First-principles data

With optB88-vdW//r²SCAN+rVV10, we obtain for the reaction [C4H10O3Si]H* + MoCl5 → [C4H10O3Si]MoCl4* + HCl at a full inhibitor layer of butyltrihydroxysilane (bound by Si(nBu)(OH)3 → SiC4H11O3* + ½ H2; 5.4 per nm²) on pristine W(110) (A = 1.48 nm² per cell) (remark: not checked against measurements; from a constrained structure, not a true saddle) an E<sub>TS</sub> relative to the separated reactants of 0.69 eV.

With rev-vdW-DF2//r²SCAN+rVV10, we obtain for the reaction O-H* + MoOF4 → O-MoOF3* + HF at a full inhibitor layer of (dimethylamino)trimethylsilane (bound by SiMe3(NMe2) + H* → SiC3H9* + C2H7N; 2.7 per nm²), less one molecule per cell, on amorphous Al2O3 with 7.2 OH per nm² (1.11 nm² cell) (remark: not checked against measurements; one patch of a glass that a learned potential made; the slab has a lower form) an E<sub>TS</sub> relative to the separated reactants of -0.56 eV, a reaction barrier from the adsorbed state of 0.66 eV, a change in transition-state energy on inhibition, inhibited minus uninhibited, most favourable site on each surface of 0.47 eV, a reaction energy before product desorption, relative to the separated reactants of -1.81 eV and a reaction energy including product desorption, relative to the separated reactants of -0.85 eV.

With r²SCAN+rVV10, we obtain for the reaction N-H* + BCl3 → N-BCl2* + HCl on amorphous Si<sub>3</sub>N<sub>4</sub>, surface groups: 4.3 NH<sub>2</sub>/nm² + 4.3 NH/nm² (A = 1.16 nm² per cell) (remark: this method missed its lab check on barriers; its edge-sharing tetrahedra may be unusually reactive; one patch of a glass that a learned potential made; the slab has a lower form) an E<sub>TS</sub> relative to the separated reactants of -1.27 eV.

Calculations on the reaction O-[C3H9Si]* + SiH2I2 → O-SiH2I* + [C3H9Si]I at a full inhibitor layer of (dimethylamino)trimethylsilane (bound by SiMe3(NMe2) + H* → SiC3H9* + C2H7N; 0.7 per nm²) on SiOCH, modeled as methylated amorphous SiO<sub>2</sub> with 2.8 Si-CH<sub>3</sub> and 1.4 OH per nm² (A = 1.45 nm² per cell) with ωB97M-V//r²SCAN+rVV10 (remark: not checked against measurements; one patch of a glass that a learned potential made; the slab may have a lower form) yield an E<sub>TS</sub> relative to the separated reactants of 1.71 eV, a reaction barrier from the adsorbed state of 2.35 eV, a reaction energy before product desorption, relative to the separated reactants of -0.47 eV and a reaction energy including product desorption, relative to the separated reactants of 0.02 eV.

Calculations on the reaction Si-N + NH3 → Si-NH2 + H-N of one molecule with one Si-N bond in a-SiN:H with 20 at.% H (Si<sub>44</sub>N<sub>62</sub>H<sub>26</sub> model) (one bond picked for low TS energy, r = 1.78 Å, attacked Si coordination: 1 H + 3 N, leaving N coordination: 3 Si (107°, 120° to the bond)) with PBE0-D3(BJ) on r²SCAN+rVV10 geometries (remark: barely checked against measurements; the glass is a bond-switching model; probably about 0.2 eV too low, to judge by coupled cluster on molecules) yield an E(TS) − E(free molecule) − E(empty glass) of 0.37 eV and a reaction barrier measured from the molecule's most stable state beside the bond of 0.12 eV.

Calculations on the reaction Hf(NMe2)4 → HfC8H24N4(H)* (in which the surface's O-H bond parts, with what it took from the surface in brackets; Hf(NMe2)4 = tetrakis(dimethylamido)hafnium) at a full inhibitor layer of butanethiol (bound by BuSH + OH* → C4H9S* + H2O; 3.3 per nm²), less one molecule per cell, on a-HfO<sub>2</sub> slab with 6.7 surface OH per nm² (A = 1.19 nm² per cell) with ωB97M-V//r²SCAN+rVV10 (remark: not checked against measurements; from a constrained structure, not a true saddle; one patch of a glass that a learned potential made) yield an E<sub>TS</sub> relative to the separated reactants of -1.18 eV and a change in transition-state energy on inhibition, inhibited minus uninhibited, most favourable site on each surface of 1.46 eV.

With r²SCAN+rVV10, we obtain for the reaction [C2H3O2]* + Ru(dmpd)2 → dmpd* + [C2H3O2]Ru(dmpd)* (Ru(dmpd)2 = bis(2,4-dimethylpentadienyl)ruthenium) at a full inhibitor layer of acetic acid (bound by AcOH → C2H3O2* + ½ H2; 7.6 per nm²) on pristine Ru(0001) (A = 1.57 nm² per cell) (remark: not checked against measurements; a surface atom is drawn up, over an unknown barrier; from a constrained structure, not a true saddle; its electronic state is in doubt) an E<sub>TS</sub> relative to the separated reactants of 8.00 eV and a reaction barrier from the adsorbed state of 8.52 eV.

Calculations on the reaction Si-H + HF → Si-F + H2 of one molecule with one Si-H bond in a-SiCN:H (39 at.% H, Si<sub>36</sub>N<sub>22</sub>C<sub>28</sub>H<sub>54</sub>) (minimum from a search over such bonds) with r²SCAN+rVV10 (remark: barely checked against measurements; the glass is a bond-switching model; probably about 0.2 eV too low, to judge by coupled cluster on molecules) yield an E(TS) − E(free molecule) − E(empty glass) of 0.50 eV.

With rev-vdW-DF2 on r²SCAN+rVV10 geometries, we obtain for the reaction Si-F + H2 → Si-H + HF of one molecule with one Si-F bond in fluorosilicate glass (SiOF) with 7% F (modelled as Si36F8O68) (at one 1.58 Å bond picked as typical, with the attacked Si bonded to F at 1.58, O at 1.61, O at 1.61 and O at 1.61 Å, and the leaving F to 1 Si) (remark: barely checked against measurements; the glass is a bond-switching model; probably about 0.2 eV too low, to judge by coupled cluster on molecules) an E(TS) − E(free molecule) − E(empty glass) of 2.47 eV and a reaction barrier measured from the molecule's most stable state beside the bond of 2.59 eV.

Calculations on the reaction Si-H + H2O → Si-OH + H2 of one molecule with one Si-H bond in hydrogenated amorphous silicon carbide (SiC:H) with 42% H (modelled as Si40C44H60) (at one 1.49 Å bond picked for a low transition state, with the attacked Si bonded to H at 1.49, C at 1.85, C at 1.93 and C at 1.97 Å, and the leaving H to 1 Si) with rev-vdW-DF2 on r²SCAN+rVV10 geometries (remark: barely checked against measurements; the glass is a bond-switching model; probably about 0.2 eV too low, to judge by coupled cluster on molecules) yield an E(TS) − E(free molecule) − E(empty glass) of 1.19 eV and a reaction barrier measured from the molecule's most stable state beside the bond of 1.35 eV.

Calculations on the reaction Ru(tmm)(CO)3 → Ru(tmm)(CO)2* + CO (Ru(tmm)(CO)3 = tricarbonyl(trimethylenemethane)ruthenium) at a full inhibitor layer of 3-hexyne (bound by hexyne + H* → C6H11*; 2.8 per nm²) on Cu<sub>2</sub>O(100) surface bearing 5.6 bridging OH groups per nm², representing the native oxide of copper (A = 1.43 nm² per cell) with rev-vdW-DF2//r²SCAN+rVV10 (remark: not checked against measurements; a higher saddle may lie on the way; an unconfirmed saddle) yield an E<sub>TS</sub> relative to the separated reactants of 2.42 eV, a reaction barrier from the adsorbed state of 2.83 eV and a change in transition-state energy on inhibition, inhibited minus uninhibited, most favourable site on each surface of 1.50 eV.

Calculations on the reaction Zr(NMe2)4 → C8H23N4Zr* + H* (by C-H scission, on the surface's metal atoms; Zr(NMe2)4 = tetrakis(dimethylamido)zirconium) at a full inhibitor layer of butanethiol (bound by BuSH → C4H9S* + ½ H2; 5.6 per nm²) on clean TiN(100) (A = 1.78 nm² per cell) with rev-vdW-DF2//r²SCAN+rVV10 (remark: not checked against measurements; from a constrained structure, not a true saddle; the inhibitors move aside, over an unknown barrier; the reference layer relaxed to a lower form) yield an E<sub>TS</sub> relative to the separated reactants of 4.69 eV, a reaction barrier from the adsorbed state of 5.18 eV and a change in transition-state energy on inhibition, inhibited minus uninhibited, most favourable site on each surface of 6.41 eV.

With r²SCAN+rVV10, we obtain for the reaction Ru(EtCp)2 → C14H17Ru* + H* (by C-H scission; Ru(EtCp)2 = bis(ethylcyclopentadienyl)ruthenium) at a full inhibitor layer of pyridine (bound by pyridine → C5H4N* + ½ H2; 4.6 per nm²), less one molecule per cell, on pristine Mo(110) (A = 1.54 nm² per cell) (remark: not checked against measurements; the inhibitors move aside, over an unknown barrier) an E<sub>TS</sub> relative to the separated reactants of 0.30 eV, a reaction barrier from the adsorbed state of 1.16 eV, a change in transition-state energy on inhibition, inhibited minus uninhibited, most favourable site on each surface of 3.40 eV and a reaction energy before product desorption, relative to the separated reactants of -0.80 eV.

With rev-vdW-DF2 on r²SCAN+rVV10 geometries, we obtain for the reaction Si-N + H2O → Si-OH + H-N of one molecule with one Si-N bond in silicon-rich hydrogenated amorphous silicon nitride (SiN:H) with 13% H (modelled as Si52N56H16) (at one 1.81 Å bond picked for a low product, with the attacked Si bonded to 1 H, 2 N and 1 Si, and the leaving N to 3 Si at angles of 107° and 133° to the bond) (remark: barely checked against measurements; the glass is a bond-switching model; probably about 0.2 eV too low, to judge by coupled cluster on molecules; includes a lasting rearrangement of the glass) an E(TS) − E(free molecule) − E(empty glass) of 0.73 eV.

Calculations on the reaction [C2H3O2]* + MoCl5 → Cl* + [C2H3O2]MoCl4* at a full inhibitor layer of acetic acid (bound by AcOH → C2H3O2* + ½ H2; 6.8 per nm²), less one molecule per cell, on pristine Co(0001) (A = 1.47 nm² per cell) with rev-vdW-DF2//r²SCAN+rVV10 (remark: not checked against measurements; from a constrained structure, not a true saddle; the top may be a constrained point on the way into the layer) yield an E<sub>TS</sub> relative to the separated reactants of -1.27 eV.

With rev-vdW-DF2//r²SCAN+rVV10, we obtain for the reaction Ru(tmm)(CO)3 → Ru(tmm)(CO)2* + CO* (Ru(tmm)(CO)3 = tricarbonyl(trimethylenemethane)ruthenium) at a full inhibitor layer of trichloro(propyl)silane (bound by Si(nPr)Cl3 → SiC3H7Cl2* + Cl*; 2.0 per nm²), less one molecule per cell, on pristine Cu(111) (A = 1.48 nm² per cell) (remark: not checked against measurements; a higher saddle may lie on the way; the inhibitors move aside, over an unknown barrier) an E<sub>TS</sub> relative to the separated reactants of -0.14 eV, a reaction barrier from the adsorbed state of 0.43 eV and a change in transition-state energy on inhibition, inhibited minus uninhibited, most favourable site on each surface of -0.07 eV.

Calculations on the reaction HfCl4 → HfCl3* + Cl* at a full inhibitor layer of butanethiol (bound by BuSH + OH* → C4H9S* + H2O; 5.2 per nm²), less one molecule per cell, on a-InGaZnO<sub>4</sub> slab with 6.9 surface OH per nm² (A = 1.16 nm² per cell) with optB88-vdW//r²SCAN+rVV10 (remark: not checked against measurements; from a constrained structure, not a true saddle; one patch of a glass that a learned potential made; the slab has a lower form; the top may be a constrained point on the way into the layer) yield an E<sub>TS</sub> relative to the separated reactants of -0.45 eV and a change in transition-state energy on inhibition, inhibited minus uninhibited, most favourable site on each surface of 1.24 eV.

With optB88-vdW//r²SCAN+rVV10, we obtain for the reaction O-H* + HfCl4 → O-HfCl3* + HCl at a full inhibitor layer of (dimethylamino)trimethylsilane (bound by SiMe3(NMe2) + H* → SiC3H9* + C2H7N; 3.0 per nm²) on hydroxylated m-ZrO<sub>2</sub>(-111) surface (4.5 bridging OH/nm²) (A = 1.33 nm² per cell) (remark: not checked against measurements; a higher saddle may lie on the way; from a constrained structure, not a true saddle; the true top may be higher) an E<sub>TS</sub> relative to the separated reactants of 0.82 eV, a reaction barrier from the adsorbed state of 1.28 eV and a change in transition-state energy on inhibition, inhibited minus uninhibited, most favourable site on each surface of 2.93 eV.